Computed values

Formula & Space group & Case & Functional & Remark & Result \\
\hline
clean W(110) surface & - & MoO2Cl2 adsorbed on a full inhibitor layer of acetic acid (bound by AcOH → C2H3O2* + ½ H2; 7.4 per nm²), less one molecule per cell,, A = 1.48 nm² per cell & rev-vdW-DF2//r2SCAN+rVV10 & not checked against measurements; the inhibitors move aside, over an unknown barrier & E$_{ads}$ of the molecule (negative = bound) -0.94 eV \\
H$_2$S on OCH$_3$-functionalized α-cristobalite SiO$_2$(101) (4.9 OCH$_3$ per nm²) & - & molecular adsorbate, areal density 0.61 nm⁻² & r2SCAN+rVV10 & not checked against measurements; distant slab atoms move, so it may depend on the cell's size & E$_{ad}$ (negative values indicate attraction to the surface) -0.31 eV \\
glassy InGaZnO$_4$ & - & In atom (with a share of the trapped electrons; neighbours O at 2.16, 2.17, 2.19 and 2.23 Å; nearest metal In at 2.81 Å; 1.52 Å from the defect) at an O vacancy (charge 0; the missing O was bonded to 3 In and 1 Zn; nearest metals In at 1.5 Å, In at 2.0 Å, In at 2.4 Å, Zn at 2.5 Å and Zn at 3.1 Å) & DFT-r2SCAN & not checked against measurements; a learned potential made the glass; with the core hole its sign may differ & In 1s binding energy shift without final-state effects, relative to the In average in the defect-free film 0.43 eV; initial-state indium 1s core-electron binding energy minus that of the same atom without the defect 0.75 eV \\
non-crystalline Al$_2$O$_3$ with 7.2 surface OH groups per square nanometer & - & reaction [C2H3O2]* + WCl5 → Cl* + [C2H3O2]WCl4* at a full inhibitor layer of acetic acid (bound by AcOH + OH* → C2H3O2* + H2O; 5.4 per nm²), A = 1.11 nm² per cell & optB88-vdW//r2SCAN+rVV10 & not checked against measurements; from a constrained structure, not a true saddle; one patch of a glass that a learned potential made; the reference layer relaxed to a lower form; the slab has a lower form & transition-state energy referenced to the reactants at infinite separation 0.81 eV; barrier height measured from the adsorbed state 2.21 eV \\
rutile-type TiO$_2$ & - & (111) film strained to take up 25% of its lattice mismatch with WO$_2$, single-domain C2/c phase, ideal rutile frame with a ≤ b, at 0 K and constant strain & r2SCAN+rVV10 with PBEsol's Born charges and ε∞ & this method missed its lab check; undoped rutile TiO2 comes out much too soft & average static dielectric constant 215; out-of-plane static dielectric constant 235; static dielectric tensor component ε$_{aa}$ 160; static ε$_r$ along b 160; c-axis static dielectric constant 327 \\
gas-phase ion-pair dissociation e⁻ + SiHFClBr → SiHClBr⁺ + F⁻ + e⁻ & - & - & CCSD(T)//ωB97X-D3(BJ) & not checked against measurements & minimum energy thermochemically required for the reaction at 0 K 10.97 eV \\
clean (110) surface of NiAl & - & C atom (bonded to 2 H, C and Al; one of 2 alike) of intact adsorbed AlEt3, adsorption density 1.08 nm⁻² & r2SCAN on r2SCAN+rVV10 geometries & - & ground-state Bader charge of C -0.65 e; QTAIM charge of C in the presence of the core hole, including the hole's charge -1.30 e; gain in QTAIM electron population of the adsorbate due to the core hole (exaggerates the charge transfer) 0.52 \\
gaseous ZnMe(NHMe) & - & - & PBE0-D3(BJ) & - & Zn-L bond length (L bound through C) 1.910 angstrom; Zn-L bond length (L bound through N) 1.801 angstrom; IAO atomic charge at the Zn center 1.25 e; Bader charge of the central Zn atom 0.93 e \\
AlN (wurtzite), Zn content 4.17% and Ta content 2.08% of cation sites & - & stress-free, Al$_{45}$Zn$_2$TaN$_{48}$ SQS supercell, one configuration & DFT-HSE06 & - & longitudinal bulk acoustic wave velocity along the c axis, open circuit 10.36 km s⁻¹ \\
aqueous cleavage of the Si-Si bond of SiH3-SiH3 (a cluster model of silicon) by F⁻ & - & associative attack at 1 molar etchant, with 3 more water molecules included explicitly & ωB97M-V/SMD//B3LYP-D4 & this method missed its lab check & Gibbs free energy barrier at 25 °C (largest rise from the reactants or any preceding minimum) 86.0 kJ/mol; log10 of the per-bond transition state theory rate in s⁻¹ at 25 °C in 1 M etchant -2.3; log_10 of the per-bond second-order Eyring rate constant (M⁻¹ s⁻¹) at 25 °C in the dilute limit -2.3 \\
reaction Ta(N(CH3)2)5(g) + 2 SiCl4(g) + 3/2 H2(g) → TaSi2(s) + 5 HCN(g) + 5 CH4(g) + 8 HCl(g) & - & - & ωB97M(2) with measured sublimation enthalpies and rev-vdW-DF2's formation energy of the solid & the same calculation in ωB97M-V missed its lab check & heat of reaction at 298 K (ΔH) 9.96 eV \\
clean Mo(110) surface & - & reaction HfCl4 → HfCl3* + Cl*, A = 1.12 nm² per cell & RPBE//r2SCAN+rVV10 & not checked against measurements; the product is barely a minimum & energy change of reaction from isolated reactants to adsorbed products -0.92 eV \\
elementary step CHCH$_2$OH* + O* → CCH$_2$OH* + OH* on Ru(0001) & - & - & harmonic transition-state theory on RPBE//rev-vdW-DF2 & - & log10 of the forward rate constant in s⁻¹ at 200 °C, per site at unit coverages -0.9; log10 of the forward rate constant in s⁻¹ at 300 °C, per site at unit coverages 1.7; log10 of the forward rate constant in s⁻¹ at 400 °C, per site at unit coverages 3.5; lg(k$_{rev}$/s⁻¹) at 300 °C, site-normalised, unit coverages 3.0 \\
cubic Cu & #225 & Mo_Cu at the (111) extrinsic stacking fault & DFT-r2SCAN & - & Bader charge of Mo at the site nearest the fault plane 0.57 e; shortest interatomic distance from Mo at the site adjacent to the fault plane (closest site) 2.566 angstrom; Bader charge on Mo in the bulk-like region far from the fault 0.56 e; shortest bond length of Mo in the bulk-like region away from the fault 2.567 angstrom; relaxation volume at a bulk-like site far from the fault plane 5.6 Å³ \\
gas-phase electron-impact dissociative ionization PbBr + e⁻ → Pb⁺ + Br + 2e⁻ & - & - & PBE0-D3(BJ)//ωB97X-D3(BJ) & not checked against measurements & minimum energy thermochemically required for the reaction at 0 K 9.91 eV \\
single interstitial Co atom in a-TiO$_2$ & - & E$_F$ − E$_{VBM}$ = E$_g$/2 & DD-PBE0 on r2SCAN geometries & not checked against measurements; a learned potential made the glass & q of the most stable charge state 2 e \\